Calculated properties

Calculations on HfTaSnSe6 [Cm] with r2SCAN+D3(BJ) yield a length of lattice vector a of 14.00 Å, a length of lattice vector b of 3.679 Å, a lattice parameter c of 8.991 Å, a mass per unit volume of 7.064 g cm⁻³, a mean nearest-neighbour (NN) spacing of 2.624 Å and a ∠(a, c) of the conventional cell of 104.9 °. Calculations on Cr4VTe8 [P-3m1] with r2SCAN yield a length of lattice vector a of 7.902 Å and a lattice parameter c of 6.232 Å. With HSE06, we obtain for Hg2Mo2O7 [P-1] a length of lattice vector a of 7.083 Å, a length of lattice vector b of 7.280 Å and a lattice parameter c of 8.362 Å. With r2SCAN, we obtain for a substitutional tin impurity at the vanadium site in Rb2CuVS4 [Fddd] (substituted fraction x = 1/4) a length of lattice vector a of 5.560 Å, a length of lattice vector b of 13.37 Å, a lattice parameter c of 23.70 Å, a mean dopant–neighbour distance over the 4 closest atoms of 2.382 Å and an atomic volume change ΔΩ/Ω0 of 2.449 %.